Calculated properties

## Ba5Ge4 (C2/m)
DFT-r2SCAN results
Ba 5d projected DOS at the Fermi level (states/eV per Ba atom): 0.22
Ge 4s projected DOS at the Fermi level (states/eV per Ge atom): 0.010
Ge 4p projected DOS at the Fermi level (states/eV per Ge atom): 0.097

## CuReCl6 (C2/m)
r2SCAN+rVV10 results
Cu 3d projected DOS at the Fermi level (states/eV per Cu atom): 0.61
Re 5d projected DOS at the Fermi level (states/eV per Re atom): 0.33
Cl 3p projected DOS at the Fermi level (states/eV per Cl atom): 0.13